DFT results

Formula  System  Theory  Remark  IR intensity per cell from the dynamic dipole normal to the surface [km/mol]
α-cristobalite SiO₂(101) slab bearing 4.9 single silanols (≡Si-OH) per square nanometer of surface  band of the Al-O stretch of OH bonded to Al and Hf (mixed with the Hf-O stretch of OH bonded to Al and Hf; Hf-O stretch of OH bonded to Hf and Si; one mode per cell) at the reacting site after the step Hf-O-H* + AlMe3 → Hf-O-AlMe2* + CH4 (earlier: HfCl4 binds at O-H and loses Cl as HCl, then H2O replaces the grafted group's Cl with OH, releasing HCl (three times)), in-plane cell area of 1.6 nm²  PBEsol  not checked against measurements; the product may have lower forms; less sure, as it couples to atoms that were held  0.2
β-Si3N4(0001) with 6.0 NH2 and 6.0 NH per nm²  band of the Mo-N stretch of N bonded to two C and Mo (mixed with the skeletal bend at C bonded to three C and N; the lower in wavenumber of 2 such; one mode per cell) at the reacting site after the step N-H* + Mo(NtBu)2(NMe2)2 → N-Mo(NtBu)2(NMe2)* + HNMe2, 1.5 nm² cell  r2SCAN+rVV10  not checked against measurements; the product may have lower forms; less sure, as it couples to atoms that were held  0.4
Si(110) surface with all other sites capped by H  band of the bend of GeH bonded to Ge and two Si (2 modes per cell) at the reacting site after the step PH3(g) → PH2* + H* (at two bonded surface atoms (bare Ge and bare Ge)), in-plane cell area of 1.3 nm²  r2SCAN+rVV10  not checked against measurements; the product may have lower forms  1.2